Q: What does HSE give for Eu2TbPuO6 (space group C2/m) (remark: 4f levels left out)?
A: The calculated E<sub>g</sub> is 0.14 eV.

Q: What does r²SCAN give for CsLiAmO<sub>3</sub> (space group No. 63)?
A: The calculated E<sub>g</sub> is 0.00 eV.